First-principles data

a normal Si–N bond at the polar-face nitrided SiO2/4H-SiC interfaces (1.2 Å into the 4H-SiC from interface 2, the C face, (000-1), of 4H-SiC against nitrided SiO2, total charge 0, reaction: among the atoms of Si-N + H2O, a step that breaks O-H and forms N-H and Si-O) was studied in RPBE + transition-state theory with a kT/h prefactor (remark: one path at one site in one model; a more direct path may be much lower; not checked against measurements), where its log10 of the ZPE-corrected forward rate constant in s⁻¹ at 125 °C equals 10.0 and its log10 of the ZPE-corrected forward rate constant in s⁻¹ at 400 °C equals 11.4. Within HSE, interstitial Ar (Ar_{i}) in fluorite CaF2 (atoms exchanged with reservoirs of the pure elements) (remark: a lower state may be missing; not checked against measurements) is found to have a defect formation energy at mid-gap of 3.74 eV, a preferred defect charge q with the electron chemical potential at mid-gap of 0.00 e and a ΔE_f(q = 0) with the Fermi energy at the VBM of 3.74 eV. Within HISS, Zn_Hf near the a-HfO2/a-In3GaZn2O8 interface (distance to interface 1 = 0.1 Å, in a-In3GaZn2O8, O coordination number 6) (remark: one site in one model; involves a charge at which the stack's own anions bond to each other; the same calculation in HSE06 missed its lab check) is found to have a (0/-2) charge transition level above the a-In3GaZn2O8 VBM of 1.91 eV. Within HSE, a Cr atom occupying a Ga lattice site (Cr_{Ga}) in 3C-GaP (charge -2, spin 5/2, about Td symmetry, nucleus: Ga with 4 P at 2.36 to 2.37 Å, 5.44 Å from the atom with the most spin, mean of 6 alike) (remark: the isotropic part lacks core polarization) is found to have a ⁶⁹Ga principal hyperfine coupling constant (smallest in magnitude) of 0.90 MHz, an intermediate-magnitude principal value of the ⁶⁹Ga hyperfine tensor of 0.96 MHz and a ⁶⁹Ga principal hyperfine coupling constant (largest in magnitude) of 1.23 MHz. One Cl2 molecule in amorphous SiO2 with one OH group to six Si (modelled as Si36O75H6) (at one cell's lowest site, centred 3.11 Å from the nearest atom of the undisturbed glass, closest contact Cl to O 2.66 Å, at rest) was studied in r2SCAN+rVV10 (remark: the glass is a bond-switching model), where its harmonic wavenumber ν̃ of the highest-frequency guest mode in a rigid glass matrix equals 540 1/cm, its 2nd highest harmonic frequency of the guest (host atoms fixed) equals 120 1/cm, its 3rd highest guest harmonic frequency in the frozen-host approximation equals 110 1/cm, its 4th highest harmonic frequency of the guest (host atoms fixed) equals 90 1/cm, its 5th highest harmonic frequency of the guest (host atoms fixed) equals 70 1/cm and its 6th highest harmonic frequency of the guest (host atoms fixed) equals 60 1/cm. An In atom (neighbours O at 2.07, 2.11, 2.17 and 2.22 Å; H at 1.88 Å; nearest metal Zn at 3.01 Å; 1.88 Å from the defect) at interstitial H (charge -1; as H on metal; nearest metals In at 1.9 Å, Zn at 2.0 Å, In at 2.2 Å, In at 3.0 Å and In at 3.4 Å) in indium zinc oxide (amorphous, 1 In per 1 Zn) was studied in LAK on r2SCAN geometries (remark: such values missed their lab check, which had only other elements; a learned potential made the glass; usually not the lowest form at this charge; includes a lasting rearrangement of the glass), where its C_Q (e²qQ/h) of ¹¹⁵In equals 241 MHz and its EFG tensor asymmetry equals 0.46. Within r²SCAN, an O atom (bonded to 1 Ga and 2 Zn; 1.83 Å from the defect) at interstitial H (charge +1; as a hydroxyl; nearest metals Ga at 2.4 Å, Zn at 2.5 Å, Ga at 2.6 Å, Zn at 3.1 Å and Zn at 3.1 Å) in gallium zinc oxide (amorphous, 1 Ga per 1 Zn) (remark: such values missed their lab check; a learned potential made the glass; includes a lasting rearrangement of the glass; the sign means little, as η is near 1) is found to have a NQCC C_Q for ¹⁷O of -3.81 MHz and an EFG tensor asymmetry of 0.94. Within transition-state theory on RPBE with PBEsol's prefactor, one Ag adatom at the triangular-microfaceted B step of the Rh(111) surface (remark: the same calculation in r2SCAN+rVV10 missed its lab check on barriers; only a scale, as the barrier is under 3 kT) is found to have a rate constant k(25 °C) per path for terrace hops of 8.1e+10 s⁻¹, a rate constant k(100 °C) per path for terrace hops of 1.4e+11 s⁻¹, a rate constant k(250 °C) per path for terrace hops of 2.7e+11 s⁻¹ and a rate constant k(400 °C) per path for terrace hops of 3.8e+11 s⁻¹. The etch step H2O2(g) → H2O (near the surface, with no covalent bond to it) + O (on a further C and a further H), with the surface's C-H parted (the first reaction of H2O2 near the C-C back bond of (*C)2(*CH)CH) on diamond(100)-(2×1), with one H on each dimer atom (1.01 nm² cell) was studied in HSE06-D3(BJ)//r2SCAN+rVV10 (remark: not checked against measurements), where its energy of adsorption before the reaction step (negative if bound) equals -0.18 eV and its energy of the product relative to the separated reactants equals -3.13 eV. Hf0.5Zr0.5O2, tetragonal, S.G. P42/nmc, cation sites 9.38% Y and 9.38% V (cell and ions relaxed to zero stress, single Hf13Zr13Y3V3O64 SQS cell) was studied in HSE06 on r2SCAN+rVV10 geometries (remark: not checked against measurements), where its calculated VBM–CBM gap (counting any defect levels) equals 3.63 eV. diffusion of the Si vacancy along the coincidence interface of Si-terminated CoSi2(111) with Si-terminated 3C-SiC(111) (coincidence-site match of 9:13 surface cells, θ = 13.9°, SiC strain 1.5%, 1.5%) was studied in GGA-PBEsol (remark: the same calculation in r2SCAN missed its lab check; an idealized interface), where its defect segregation energy with respect to bulk CoSi2 (negative = bound) equals -0.72 eV. The reaction Si-Si + H2 → Si-H + H-Si of one molecule with one Si-Si bond in SiOₓ (amorphous, x = 1.5, cell formula Si44O66) (2.36 Å bond (chosen for low TS and low product), Si attacked with 2 O and 2 Si neighbours, leaving Si with 2 O and 2 Si neighbours at 100°, 101° and 108° to the bond) was studied in PBE0-D3(BJ) on r2SCAN+rVV10 geometries (remark: the glass is a bond-switching model), where its calculated gamma-point energy gap of the simulation cell before exposure to the molecule equals 4.58 eV, its calculated cell bandgap at the Γ point with the molecule adjacent, prior to reaction equals 4.67 eV and its calculated E_g (supercell, Γ, product state) equals 5.08 eV. The reaction Ge-H* + AlCl3 → Ge-AlCl2* + HCl (ligand exchange on a hydrogen-ended surface) on Ge(100)-(2×1), with one H on each dimer atom (1.28 nm² cell) was studied in ωB97M-V//r2SCAN+rVV10 (remark: not checked against measurements), where its energy of adsorption before reaction, with negative values for bound states equals -0.91 eV. the transition state of the gas-phase reaction Hf(MeCp)2(CH3)2 + Si(NH2)4 → Hf(MeCp)(CH3)2(NH2) + Si(NH2)3(cyclo[C(CH3)CHCHCHCH]) (singlet path; second reactant: a molecular model of an amino group; surface modeled: silicon nitride) was studied in ωB97X-D3(BJ) (remark: another of the model's groups binds in the highest saddle, which may lie too low), where its d(Si–C) of the forming bond equals 2.55 Å and its Mayer bond order between the bond-forming Si and C atoms equals 0.36. The recoil ejection of Hf from the surface of bare monoclinic HfO2(-111) (kick 50° from the outward normal at a random open azimuth to the Hf atom, which has 6 Hf-O bonds to the surface and lies 0.91 Å below the highest atom, 1.31 nm² cell at 0 K, one trajectory after a recoil of 37.87 eV) was studied in r2SCAN molecular dynamics, where its net potential-energy increase ΔE_p after 113.16 fs equals 19.64 eV, its net potential-energy increase ΔE_p after 141.49 fs equals 20.12 eV, its net potential-energy increase ΔE_p after 176.2 fs equals 20.83 eV and its net potential-energy increase ΔE_p after 205.92 fs equals 21.37 eV. Within r²SCAN, a Zn atom (bonded to 4 O; 3.71 Å from the defect) at an O vacancy holding one H (charge +1; as H on metal; the missing O was bonded to 4 Zn; nearest metals Zn at 1.9 Å, Zn at 2.0 Å, Zn at 2.1 Å, Zn at 2.7 Å and Zn at 3.4 Å) in indium zinc oxide (amorphous, 1 In per 3 Zn) (remark: not checked against measurements; a learned potential made the glass; without the cell's charged background, about 0.2 eV higher per unit of positive charge; with the core hole its sign may differ) is found to have a Zn 1s XPS binding energy shift (initial-state approximation) referenced to the mean of all Zn sites in the defect-free film of 0.54 eV and an initial-state Zn 1s core-level binding energy shift relative to the same atom in the defect-free structure of 0.13 eV. the aqueous oxidation of the Si-P bond of SiH2(OH)-PH2 (a cluster model of phosphorus-doped silicon) by H2O2 with HCl (3 further explicit waters, etchant at 1 mol/L, its parts already together, multistep oxidation) was studied in ωB97M-V/SMD//B3LYP-D4 (remark: this method missed its lab check), where its maximum Gibbs energy rise from the reactants or any minimum to a later transition state at 25 °C equals 98.8 kJ/mol and its log10 of the pseudo-first-order Eyring rate constant per bond in s⁻¹ at 25 °C and 1 mol/L preassociated etchant equals -4.5. The vacancy-N pair (v_{O}–N_{O}) in monoclinic Ga2O3 (at O sites with 4 Ga neighbors (average 2.01 Å) and 4 Ga neighbors (average 2.01 Å), spin moment 1 μB in the +2 charge state and 0 μB in the +1 charge state, with the +2 charge state in a metastable structure) was studied in HSE (remark: the host also self-traps holes; such barriers missed their lab check, and real ones can be far lower), where its E_b,p (classical, CC diagram, q = +1 before capture) equals 0.02 eV and its E_b (Marcus), hole capture, q = +1 equals 0.03 eV. Within HSE, interstitial N (N_{i}) in rhombohedral Sb2Te3 (remark: an unsure finite-size correction; a lower state may be missing; spin-orbit coupling matters here, and is left out; a charge may not be stable; this method missed its lab check) is found to have a trap level E_t − E_v (1-/3-) of 0.31 eV. Within rev-vdW-DF2, the band of the Si-N stretch of NH2 bonded to Si (mixed with the motion of the slab's own bonds; 6 modes per cell) at the reacting site before the step N-H* + HfCl4 → N-HfCl3* + HCl on β-Si3N4(10-10) with 4.5 NH2 and 4.5 NH per nm² (1.3 nm² cell) (remark: such values missed their lab check in r2SCAN+rVV10) is found to have a harmonic band position averaged over modes with intensities as weights of 839 1/cm. Within HSE06 on r2SCAN geometries, a Zn atom (bonded to 4 O; 3.73 Å from the defect) at an O vacancy holding two H (charge +2; as one H on metal and a hydroxyl; the missing O was bonded to 3 In and 1 Zn; nearest metals Zn at 1.9 Å, In at 2.1 Å, In at 2.2 Å, Ga at 3.7 Å and In at 3.8 Å) in amorphous In-Ga-Zn-O (In:Ga:Zn = 2:1:2) (remark: such values missed their lab check; a learned potential made the glass) is found to have a C_Q (e²qQ/h) of ⁶⁷Zn of 16.0 MHz. Within BEEF-vdW on rev-vdW-DF2 geometries, an ordered monolayer of the amine C12H27N (R-NH2 → RNH2*, R = dodecyl) on clean (100) facet of TiC (areal density 5.36 nm⁻², 1-molecule supercell) (remark: this kind of calculation missed its lab check; such changes were mostly too negative) is found to have a work function change upon coating of -2.54 eV. Within rev-vdW-DF2, H loss from adsorbed CH3CH2I to give CH2CH2I* and H* on Ir(111) after preadsorption of 1.9 C5H5 per nm² (slab cell with a surface area of 1.61 nm²) (remark: this method missed its lab check on clean surfaces' barriers; the layer has a lower arrangement that the search missed; further bonds break past the saddle) is found to have an activation energy from the adsorbed reactant of 0.27 eV and a reverse activation barrier from the separately adsorbed products of 0.44 eV. The Nb-Ga pair (Nb_{Zr}–Ga_{Zr}) in monoclinic ZrO2 (charge -1, spin 1/2, about C1 symmetry, nucleus: O with 3 Zr at 2.15 to 2.27 Å and 1 Nb at 2.19 Å, 2.19 Å from the atom with the most spin) was studied in r2SCAN on HSE06 geometries, where its quadrupolar coupling constant χ of oxygen-17 equals -1.03 MHz and its Voronoi spin population of the atom equals 0.036 electrons.